We ran LDA on r2SCAN+rVV10 geometries on the 180° domain wall on (010) in polar orthorhombic (Pca21) Hf0.5Zr0.5O2 (with the tetragonal pattern kept and the polar layers in register, cations ordered in planes that alternate along c, at -3% biaxial strain across the polar axis) (remark: not checked against measurements; may be far too low, as this method favours a form midway through the step) and found that its barrier to translate the whole wall by one step with each O remaining in its original cation tetrahedron is 79.6 mJ/m².